Simulation summary

When alpha-AlF3 (space group R-3c) is calculated with diffusion Monte Carlo on cohesion (with LDA's fixed nodes), the cohesive energy E_coh from diffusion quantum Monte Carlo is 5.49 eV/atom. Experimentally, it has a cohesive energy of 2067.5 kJ/mol (298.15 K, enthalpy of atomisation at 298 K).
We ran diffusion Monte Carlo on cohesion (with LDA's fixed nodes) on TeO2 (space group P21/c) and found that its cohesive energy E_coh from diffusion quantum Monte Carlo is 3.47 eV/atom. Measurements on TeO2 (P41212) find a cohesive energy of 3.57 eV per atom (heats of formation).
We ran diffusion Monte Carlo on cohesion (with LDA's fixed nodes) on the barium calcium beryllium phosphide BaCaBe4P4 (space group Cmmm) and found that its cohesive energy E_coh from diffusion quantum Monte Carlo is 3.84 eV/atom.
When O9 Sc2 Se3 (space group P63/m) is calculated with diffusion Monte Carlo on cohesion (with LDA's fixed nodes), the cohesive energy E_coh from diffusion quantum Monte Carlo is 4.83 eV/atom.
We ran diffusion Monte Carlo on cohesion (with LDA's fixed nodes) on B2 O6 Sc1 Y1 (space group R-3) and found that its cohesive energy E_coh from diffusion quantum Monte Carlo is 7.10 eV/atom.
We ran diffusion Monte Carlo on cohesion (with LDA's fixed nodes) on Be4P2Te (space group I-4m2) and found that its cohesive energy E_coh from diffusion quantum Monte Carlo is 3.57 eV/atom.
We ran diffusion Monte Carlo on cohesion (with LDA's fixed nodes) on B2 C6 Mg1 (space group P21/c) and found that its cohesive energy E_coh from diffusion quantum Monte Carlo is 6.65 eV/atom.
We ran diffusion Monte Carlo on cohesion (with LDA's fixed nodes) on the calcium carbide Ca2C3 (space group C2/m) and found that its cohesive energy E_coh from diffusion quantum Monte Carlo is 5.48 eV/atom.
When Sc2SeS2 (space group C2/c) is calculated with diffusion Monte Carlo on cohesion (with LDA's fixed nodes), the cohesive energy E_coh from diffusion quantum Monte Carlo is 5.27 eV/atom.
We ran diffusion Monte Carlo on cohesion (with LDA's fixed nodes) on Sc2Se3 (space group Fddd) and found that its cohesive energy E_coh from diffusion quantum Monte Carlo is 4.99 eV/atom. Experimentally, Sc2Se3 (Fddd) has a cohesive energy of 4.91 eV per atom (heats of formation).
We ran diffusion Monte Carlo on cohesion (with LDA's fixed nodes) on B2 Ba2 O6 Sr1 (space group C2/m) and found that its cohesive energy E_coh from diffusion quantum Monte Carlo is 6.16 eV/atom.
We ran diffusion Monte Carlo on cohesion (with LDA's fixed nodes) on B22 Br7 F2 H2 N22 Sb5 (space group P1) and found that its cohesive energy E_coh from diffusion quantum Monte Carlo is 5.73 eV/atom.
When Al1 C4 N1 Si4 (space group P3m1) is calculated with diffusion Monte Carlo on cohesion (with LDA's fixed nodes), the cohesive energy E_coh from diffusion quantum Monte Carlo is 6.34 eV/atom.
When the aluminum zirconium oxide Al2ZrO5 (space group Cmcm) is calculated with diffusion Monte Carlo on cohesion (with LDA's fixed nodes), the cohesive energy E_coh from diffusion quantum Monte Carlo is 6.76 eV/atom.
When Be6 C4 Si1 (space group R3m) is calculated with diffusion Monte Carlo on cohesion (with LDA's fixed nodes), the cohesive energy E_coh from diffusion quantum Monte Carlo is 5.20 eV/atom.
When the cesium silicide CsSi (space group I41/acd) is calculated with diffusion Monte Carlo on cohesion (with LDA's fixed nodes), the cohesive energy E_coh from diffusion quantum Monte Carlo is 2.81 eV/atom.
We ran diffusion Monte Carlo on cohesion (with LDA's fixed nodes) on the strontium silicide SrSi2 (space group P63mc) and found that its cohesive energy E_coh from diffusion quantum Monte Carlo is 3.88 eV/atom.
We ran diffusion Monte Carlo on cohesion (with LDA's fixed nodes) on Mg2 N1 Nb1 O5 Ti1 (space group P1) and found that its cohesive energy E_coh from diffusion quantum Monte Carlo is 5.95 eV/atom.
When ordered Ba0.5Sr0.5I2 (space group P21/m) is calculated with diffusion Monte Carlo on cohesion (with LDA's fixed nodes), the cohesive energy E_coh from diffusion quantum Monte Carlo is 3.66 eV/atom.
We ran diffusion Monte Carlo on cohesion (with LDA's fixed nodes) on the zirconium tin selenide Zr2SnSe5 (space group Cm) and found that its cohesive energy E_coh from diffusion quantum Monte Carlo is 4.75 eV/atom.
When As2 Be4 S1 (space group P3m1) is calculated with diffusion Monte Carlo on cohesion (with LDA's fixed nodes), the cohesive energy E_coh from diffusion quantum Monte Carlo is 3.57 eV/atom.
We ran diffusion Monte Carlo on cohesion (with LDA's fixed nodes) on cubic CsK2Sb and found that its cohesive energy E_coh from diffusion quantum Monte Carlo is 1.87 eV/atom.
When LiBe4P3 (space group R-3m) is calculated with diffusion Monte Carlo on cohesion (with LDA's fixed nodes), the cohesive energy E_coh from diffusion quantum Monte Carlo is 3.57 eV/atom.
We ran diffusion Monte Carlo on cohesion (with LDA's fixed nodes) on B2 C1 S2 Si1 (space group R3m) and found that its cohesive energy E_coh from diffusion quantum Monte Carlo is 5.49 eV/atom.
We ran diffusion Monte Carlo on cohesion (with LDA's fixed nodes) on the calcium beryllium nitride CaBe2N2 (space group I4/mcm) and found that its cohesive energy E_coh from diffusion quantum Monte Carlo is 4.90 eV/atom.
When B2 Be3 Si1 (space group P31) is calculated with diffusion Monte Carlo on cohesion (with LDA's fixed nodes), the cohesive energy E_coh from diffusion quantum Monte Carlo is 4.43 eV/atom.
We ran diffusion Monte Carlo on cohesion (with LDA's fixed nodes) on C1 Cs4 I3 N1 (space group R3m) and found that its cohesive energy E_coh from diffusion quantum Monte Carlo is 3.51 eV/atom.
When cristobalite-type PON (space group I212121) is calculated with diffusion Monte Carlo on cohesion (with LDA's fixed nodes), the cohesive energy E_coh from diffusion quantum Monte Carlo is 4.95 eV/atom.
We ran diffusion Monte Carlo on cohesion (with LDA's fixed nodes) on chalcopyrite BeSiN2 (space group I-42d) and found that its cohesive energy E_coh from diffusion quantum Monte Carlo is 5.83 eV/atom.
We ran diffusion Monte Carlo on cohesion (with LDA's fixed nodes) on CsAgMoS4 (space group I-4) and found that its cohesive energy E_coh from diffusion quantum Monte Carlo is 3.54 eV/atom.
When B5 C36 N5 (space group P1) is calculated with diffusion Monte Carlo on cohesion (with LDA's fixed nodes), the cohesive energy E_coh from diffusion quantum Monte Carlo is 7.40 eV/atom.
We ran diffusion Monte Carlo on cohesion (with LDA's fixed nodes) on Br4 Si1 (space group Pbcn) and found that its cohesive energy E_coh from diffusion quantum Monte Carlo is 3.01 eV/atom.